Computed values

At the HSE06 on r²SCAN geometries level, an O atom (bonded to 3 In and 1 Ga; 2.68 Å from the defect) at an O vacancy (charge +2; the missing O was bonded to 2 In, 1 Ga and 1 Zn; nearest metals Ga at 2.2 Å, In at 2.3 Å, In at 2.6 Å, Zn at 3.7 Å and Zn at 3.7 Å) in amorphous InGaZnO4 of low density (5.53 g/cm³) (remark: such values missed their lab check; a learned potential made the glass; includes a lasting rearrangement of the glass) shows a ¹⁷O NMR quadrupolar coupling parameter C_Q of -3.13 MHz.
At the HSE06 on r²SCAN geometries level, an O atom (bonded to 2 In and 2 Zn; 3.75 Å from the defect) at interstitial H (charge -1; as a hydroxyl; nearest metals Zn at 2.4 Å, Zn at 2.5 Å, Zn at 2.5 Å, Ga at 2.7 Å and In at 2.8 Å) in In-Ga-Zn oxide (amorphous, 5:1:6 metal atomic ratio) (remark: such values missed their lab check; a learned potential made the glass; it may ionize in a larger cell; metals trap two of the electrons, and in HSE06 such forms are almost never as stable as charge +1; includes a lasting rearrangement of the glass) shows a ¹⁷O NMR quadrupolar coupling parameter C_Q of 1.63 MHz.
According to HSE06 on r²SCAN geometries, an O atom (bonded to 1 In, 1 Ga and 1 Zn at 1.80 to 2.14 Å) in In-Ga-Zn oxide (amorphous, 3:1:2 metal atomic ratio) (defect-free, melt-quenched sample 3) (remark: such values missed their lab check; a learned potential made the glass) has a ¹⁷O NMR quadrupolar coupling parameter C_Q of 5.11 MHz.
According to LAK on r²SCAN geometries, an O atom (bonded to 1 In and 2 Ga; 3.30 Å from the defect) at an O vacancy (charge 0; the missing O was bonded to 2 In, 1 Ga and 1 Zn; nearest metals Zn at 1.7 Å, Ga at 1.7 Å, In at 2.6 Å, In at 3.0 Å and In at 3.7 Å) in In-Ga-Zn oxide (amorphous, 3:2:1 metal atomic ratio) (remark: such values missed their lab check; a learned potential made the glass) has a ¹⁷O NMR quadrupolar coupling parameter C_Q of -4.02 MHz.
At the r²SCAN level, an O atom (neighbours In at 2.18 Å (which has 5 O), In at 2.20 Å (6 O), In at 2.22 Å (5 O), In at 2.40 Å (6 O); 2.4 Å from the defect) at an O vacancy holding one H (charge +1; as H on metal; the missing O was bonded to 4 In; nearest metals In at 2.0 Å, In at 2.4 Å, In at 2.5 Å, In at 2.6 Å and In at 3.2 Å) in amorphous In-Ga-O with In:Ga = 3:1 (remark: such values missed their lab check; a learned potential made the glass) shows a ¹⁷O NMR quadrupolar coupling parameter C_Q of -1.58 MHz and an EFG asymmetry parameter η of 0.50.
At the LAK on r²SCAN geometries level, an O atom (bonded to 2 In and 1 Ga; 3.24 Å from the defect) at an O vacancy holding two H (charge +2; as one H on metal and a hydroxyl; the missing O was bonded to 2 In and 2 Ga; nearest metals Ga at 1.8 Å, Ga at 2.2 Å, In at 2.4 Å, In at 2.5 Å and Zn at 3.5 Å) in In-Ga-Zn oxide (amorphous, 4:2:3 metal atomic ratio) (remark: such values missed their lab check; a learned potential made the glass) shows a ¹⁷O NMR quadrupolar coupling parameter C_Q of 3.88 MHz.
At the r²SCAN level, an O atom (bonded to 3 In and 1 Ga; to 2 In and 1 Ga without the defect; 1.96 Å from the defect) at interstitial H (charge -1; as a hydroxyl; nearest metals In at 2.4 Å, In at 2.5 Å, In at 2.5 Å, In at 2.6 Å and In at 3.1 Å) in In-Ga-Zn oxide (amorphous, 10:1:1 metal atomic ratio) (remark: such values missed their lab check; a learned potential made the glass; it may ionize in a larger cell; metals trap two of the electrons, and in HSE06 such forms are almost never as stable as charge +1; includes a lasting rearrangement of the glass) shows a ¹⁷O NMR quadrupolar coupling parameter C_Q of -1.74 MHz and an EFG asymmetry parameter η of 0.44.
According to HSE06 on r²SCAN geometries, an O atom (bonded to 3 In and 1 Ga; 3.35 Å from the defect) at an O vacancy (charge +2; the missing O was bonded to 3 In and 1 Ga; nearest metals In at 2.1 Å, Ga at 2.1 Å, In at 2.4 Å, In at 2.7 Å and Ga at 3.1 Å) in amorphous In-Ga-O with In:Ga = 2:1 (remark: such values missed their lab check; a learned potential made the glass) has a ¹⁷O NMR quadrupolar coupling parameter C_Q of -3.11 MHz.
At the LAK on r²SCAN geometries level, an O atom (bonded to 2 Ga and 1 Zn; 2.66 Å from the defect) at interstitial H (charge -1; as H on metal; nearest metals Ga at 1.5 Å, Zn at 1.7 Å, Ga at 2.9 Å, Ga at 3.3 Å and Ga at 3.4 Å) in amorphous In-Ga-Zn oxide (In:Ga:Zn = 1:4:1) (remark: such values missed their lab check; a learned potential made the glass; usually not the lowest form at this charge) shows a ¹⁷O NMR quadrupolar coupling parameter C_Q of 4.27 MHz.
At the LAK on r²SCAN geometries level, an O atom (bonded to 2 Ga and 1 Zn at 1.86 to 2.06 Å) in In-Ga-Zn oxide (amorphous, 1:1:4 metal atomic ratio) (defect-free, melt-quenched sample 1) (remark: such values missed their lab check; a learned potential made the glass) shows a ¹⁷O NMR quadrupolar coupling parameter C_Q of 4.13 MHz.
According to r²SCAN, an O atom (bonded to 3 Ga; 3.52 Å from the defect) at an O vacancy (charge +2; the missing O was bonded to 3 Ga; nearest metals Ga at 2.3 Å, Ga at 2.4 Å, Ga at 2.7 Å, Ga at 3.0 Å and Ga at 3.3 Å) in amorphous Ga2O3 (remark: such values missed their lab check; a learned potential made the glass) has a ¹⁷O NMR quadrupolar coupling parameter C_Q of 4.83 MHz and an EFG asymmetry parameter η of 0.36.
According to HSE06 on r²SCAN geometries, an O atom (bonded to 1 In, 1 Ga and 1 Zn; 2.71 Å from the defect) at an O vacancy (charge 0; the missing O was bonded to 1 In, 1 Ga and 1 Zn; nearest metals Ga at 1.7 Å, In at 1.8 Å, Zn at 2.5 Å, Zn at 3.3 Å and Zn at 3.5 Å) in In-Ga-Zn oxide (amorphous, 1:3:6 metal atomic ratio) (remark: such values missed their lab check; a learned potential made the glass) has a ¹⁷O NMR quadrupolar coupling parameter C_Q of 4.03 MHz.
At the r²SCAN level, an O atom (bonded to 2 In and 1 Ga; 2.88 Å from the defect) at interstitial H (charge -1; as H on metal; nearest metals In at 1.8 Å, Ga at 2.7 Å, In at 2.8 Å, Ga at 2.9 Å and Ga at 3.1 Å) in amorphous In-Ga-O with In:Ga = 1:1 (remark: such values missed their lab check; a learned potential made the glass; usually not the lowest form at this charge) shows a ¹⁷O NMR quadrupolar coupling parameter C_Q of 5.74 MHz and an EFG asymmetry parameter η of 0.04.
According to r²SCAN, an O atom (bonded to 3 In and 1 Ga; 3.60 Å from the defect) at an O vacancy (charge +2; the missing O was bonded to 4 In; nearest metals In at 2.3 Å, In at 2.3 Å, In at 2.5 Å, In at 2.6 Å and Ga at 3.7 Å) in In-Ga-Zn oxide (amorphous, 4:1:1 metal atomic ratio) (remark: such values missed their lab check; a learned potential made the glass) has a ¹⁷O NMR quadrupolar coupling parameter C_Q of 2.97 MHz and an EFG asymmetry parameter η of 0.46.
At the HSE06 on r²SCAN geometries level, an O atom (bonded to 1 In and 3 Zn; 3.46 Å from the defect) at an O vacancy (charge +2; the missing O was bonded to 3 In and 2 Zn; nearest metals In at 2.5 Å, In at 2.5 Å, Zn at 2.5 Å, In at 2.6 Å and Zn at 2.7 Å) in amorphous In-Zn oxide (In:Zn = 1:5) (remark: such values missed their lab check; a learned potential made the glass) shows a ¹⁷O NMR quadrupolar coupling parameter C_Q of -1.81 MHz.
At the r²SCAN level, an O atom (bonded to 1 In and 2 Ga at 1.85 to 2.16 Å) in In-Ga-Zn oxide (amorphous, 2:2:1 metal atomic ratio) (defect-free, melt-quenched sample 1) (remark: such values missed their lab check; a learned potential made the glass) shows a ¹⁷O NMR quadrupolar coupling parameter C_Q of 5.54 MHz and an EFG asymmetry parameter η of 0.06.
At the HSE06 on r²SCAN geometries level, an O atom (neighbours Ga at 1.85 Å (which has 4 O), Ga at 1.97 Å (5 O), In at 2.13 Å (6 O); 2.36 Å from the defect) at an O vacancy holding one H (charge +1; as H on metal; the missing O was bonded to 2 Ga and 1 Zn; nearest metals Ga at 1.9 Å, Zn at 1.9 Å, Ga at 2.4 Å, Ga at 2.4 Å and Ga at 3.4 Å) in In-Ga-Zn oxide (amorphous, 2:1:1 metal atomic ratio) (remark: such values missed their lab check; a learned potential made the glass) shows a ¹⁷O NMR quadrupolar coupling parameter C_Q of 5.09 MHz and an EFG asymmetry parameter η of 0.56.
At the HSE06 on r²SCAN geometries level, an O atom (bonded to 4 In; 3.62 Å from the defect) at interstitial H (charge -1; as H on metal; nearest metals Zn at 1.8 Å, In at 1.8 Å, Zn at 3.0 Å, Ga at 3.0 Å and In at 3.0 Å) in In-Ga-Zn oxide (amorphous, 2:1:2 metal atomic ratio) (remark: such values missed their lab check; a learned potential made the glass; usually not the lowest form at this charge; includes a lasting rearrangement of the glass) shows a ¹⁷O NMR quadrupolar coupling parameter C_Q of -3.27 MHz.
According to HSE06 on r²SCAN geometries, an O atom (bonded to 2 In and 1 Ga at 1.82 to 2.08 Å) in In-Ga-Zn oxide (amorphous, 1:2:1 metal atomic ratio) (defect-free, melt-quenched sample 3) (remark: such values missed their lab check; a learned potential made the glass) has a ¹⁷O NMR quadrupolar coupling parameter C_Q of 5.16 MHz.
According to r²SCAN, an O atom (bonded to 3 Ga; 2.85 Å from the defect) at an O vacancy holding one H (charge +1; as H on metal; the missing O was bonded to 3 Ga; nearest metals Ga at 1.9 Å, Ga at 2.1 Å, Ga at 2.3 Å, In at 3.0 Å and Ga at 3.4 Å) in amorphous In-Ga oxide (In:Ga = 1:5) (remark: such values missed their lab check; a learned potential made the glass) has a ¹⁷O NMR quadrupolar coupling parameter C_Q of 4.77 MHz and an EFG asymmetry parameter η of 0.55.
At the HSE06 on r²SCAN geometries level, an O atom (bonded to 1 In and 3 Zn; 3.28 Å from the defect) at interstitial H (charge +1; as a hydroxyl; nearest metals Zn at 2.4 Å, Zn at 2.4 Å, Zn at 2.5 Å, Zn at 2.9 Å and Zn at 2.9 Å) in amorphous In-Zn oxide (In:Zn = 1:3) (remark: such values missed their lab check; a learned potential made the glass; the sign means little, as η is near 1) shows a ¹⁷O NMR quadrupolar coupling parameter C_Q of -3.17 MHz.
At the HSE06 on r²SCAN geometries level, an O atom (bonded to 2 Ga and 2 Zn; 3.05 Å from the defect) at interstitial H (charge -1; as a hydroxyl; nearest metals Ga at 2.3 Å, Zn at 2.4 Å, Ga at 2.7 Å, Ga at 2.8 Å and Zn at 2.9 Å) in amorphous Ga-Zn-O with Ga:Zn = 1:2 (remark: such values missed their lab check; a learned potential made the glass; metals trap two of the electrons, and in HSE06 such forms are almost never as stable as charge +1; the sign means little, as η is near 1) shows a ¹⁷O NMR quadrupolar coupling parameter C_Q of 3.86 MHz.
At the r²SCAN level, an O atom (bonded to 3 In and 1 Zn; 3.14 Å from the defect) at interstitial H (charge -1; as H on metal; nearest metals In at 1.8 Å, In at 2.3 Å, In at 2.4 Å, Zn at 2.7 Å and In at 3.4 Å) in In-Ga-Zn oxide (amorphous, 5:1:3 metal atomic ratio) (remark: such values missed their lab check; a learned potential made the glass; usually not the lowest form at this charge; includes a lasting rearrangement of the glass) shows a ¹⁷O NMR quadrupolar coupling parameter C_Q of 1.37 MHz and an EFG asymmetry parameter η of 0.60.
According to LAK on r²SCAN geometries, an O atom (bonded to 3 In; to 4 In without the defect; 3.10 Å from the defect) at an O vacancy (charge 0; the missing O was bonded to 4 In; nearest metals In at 1.8 Å, In at 2.2 Å, In at 2.9 Å, In at 3.0 Å and In at 3.1 Å) in In2O3 in the amorphous state (remark: such values missed their lab check; a learned potential made the glass; it may ionize in a larger cell; includes a lasting rearrangement of the glass) has a ¹⁷O NMR quadrupolar coupling parameter C_Q of 4.70 MHz.
According to r²SCAN with semicore states, an O atom (bonded to 1 In and 3 Zn at 1.92 to 2.14 Å) in amorphous In-Zn oxide (In:Zn = 2:1) (defect-free, quenched sample 2) (remark: such values missed their lab check; a learned potential made the glass) has a ¹⁷O NMR quadrupolar coupling parameter C_Q of 1.38 MHz.